DFT results

Calculations on an m-Hf<sub>0.5</sub>Zr<sub>0.5</sub>O<sub>2</sub> (011) slab in vacuum (P21/c, 8 cation layers) (Hf and Zr in alternate planes, at +1.5% biaxial strain, bare) with r²SCAN+rVV10 (remark: not checked against measurements) yield an average bond distance in metal layer 7 counting from the face with the higher vacuum energy of 2.129 Å and an average bond distance in metal layer 8 counting from the face with the higher vacuum energy of 2.071 Å.
Calculations on a free-standing ZrO<sub>2</sub> slab (parent phase: polar orthorhombic Pca21, orientation: (011), cation layers: 8) (polar axis c, 1×2 cell, with 1 × (F⁻ added on the positive face and O replaced by F on the negative face) per 76 Å² cell) with r²SCAN+rVV10 (remark: not checked against measurements; it may have no barrier to the lower form; only metastable) yield an average bond length in cation layer 7 from the positive polar surface of 2.137 Å and an average bond length in cation layer 8 from the positive polar surface of 2.072 Å.
Calculations on a free-standing HfO<sub>2</sub> slab (parent phase: polar orthorhombic Pca21, orientation: (001), cation layers: 12) (polar axis c, bare, faces named by its polarization as cut) with r²SCAN+rVV10 (remark: not checked against measurements; the film left that phase as it relaxed, and what it became depends on the search; the phase may yet survive in DFT; a lower form may have been missed) yield an average bond length in cation layer 7 from the positive polar surface of 2.122 Å, an average bond length in cation layer 8 from the positive polar surface of 2.122 Å, an average bond length in cation layer 9 from the positive polar surface of 2.121 Å, an average bond length in cation layer 10 from the positive polar surface of 2.118 Å, an average bond length in cation layer 11 from the positive polar surface of 2.086 Å and an average bond length in cation layer 12 from the positive polar surface of 2.032 Å.